DFT results

Crystal  Space group  Case  Theory  Remark  Result
LaPtP  No. 194  -  GGA-PBEsol  -  bulk elastic modulus 127 GPa
ordered Mg₀.₅Zn₀.₅Zr  No. 123  -  HSE  -  heat of formation -0.05 eV/atom
SnHfO₃  No. 11  -  mBEEF  doubtful  electron effective mass 1.07 m0
TiHfNbC3  Imm2  -  HSE12s  -  volume 11.1 Å³/atom
PbSi₄C  No. 44  -1.2% uniaxial strain parallel to [010]  HSE  -  density of electronic states g(E) within roughly 0.2 eV on either side of the Fermi level 0.222 states/eV per atom; strain energy per atom 0.980 meV atom⁻¹; uniaxial stress σ (positive in tension) -1.522 GPa
Ga₇N₃As₄  No. 146  -  DFT-LDA  doubtful: it includes the strain energy of another functional's geometry  heat of formation -0.40 eV/atom
Zn₄InGaO₇  No. 194  (112̄0) in-plane biaxial strain of -3.6%, no out-of-plane cell relaxation  GGA-PBEsol  -  direction-averaged in-plane stress σ_ip (positive for tension) -14.50 GPa
AgBi₃O₆  No. 10  -  DFT-LDA  -  calculated band gap E_g 0.67 eV